A Sc-on-Hf substitution next to a N-on-O substitution (ScHf–NO) in polar orthorhombic HfO2 [Pca21] (charge +1, spin 1/2, on the O site with 3 Hf at a mean 2.10 Å, about C1 symmetry, nucleus: Sc with 6 O at 1.99 to 2.27 Å and 1 N at 2.08 Å, part of the defect, 2.08 Å from the atom with the most spin) was studied in HSE06 (remark: the electron may be partly the host's own), where its integrated spin magnetization in the atom's Voronoi volume equals 0.001 electrons, its l = 0 projected spin population in the atom's PAW sphere equals -0.001 electrons and its integrated d spin density inside the atomic PAW sphere equals -0.001 electrons.

Ga on Si's site next to interstitial H in 4H-SiC [P63mc] (4H polytype, charge -1, spin 1/2, on the quasi-cubic site of Si, about Cs symmetry, nucleus: Si with 4 C at 1.89 to 1.91 Å and 1 H at 2.00 Å, 2.0 Å from the atom with the most spin) was studied in HSE06 (remark: this charge is never the stable one), where its integrated spin magnetization in the atom's Voronoi volume equals 0.015 electrons, its l = 0 projected spin population in the atom's PAW sphere equals 0.004 electrons, its p-orbital spin population in the atom's PAW sphere equals -0.004 electrons and its integrated d spin density inside the atomic PAW sphere equals 0.012 electrons.

Within DD-PBE0 on HSE06 geometries, an Y-on-Zr substitution (YZr) in hafnium zirconium oxide (HfZrO4) [Pc] (polar orthorhombic phase, Hf and Zr in alternate (001) planes, charge +1, spin 1, about C1 symmetry, nucleus: Hf with 7 O at 2.05 to 2.22 Å, 3.69 Å from the atom with the most spin) (remark: a lower, rearranged state exists) is found to have an integrated spin magnetization in the atom's Voronoi volume of -0.018 electrons.

Within r²SCAN on HSE06 geometries, Sn on Si's site next to interstitial Cu in diamond cubic Si [Fd-3m] (charge 0, spin 1/2, about C2v symmetry, nucleus: Sn with 4 Si at 2.53 to 2.59 Å and 1 Cu at 2.77 Å, part of the defect, 2.77 Å from the atom with the most spin) (remark: probably depends on the cell's size) is found to have an integrated spin magnetization in the atom's Voronoi volume of 0.007 electrons.

Within r²SCAN on HSE06 geometries, an Os-on-Zr substitution (OsZr) in monoclinic ZrO2 [P21/c] (charge 0, spin 1, about C1 symmetry, nucleus: Zr with 7 O at 2.05 to 2.26 Å, 3.19 Å from the atom with the most spin) is found to have an integrated spin magnetization in the atom's Voronoi volume of 0.003 electrons.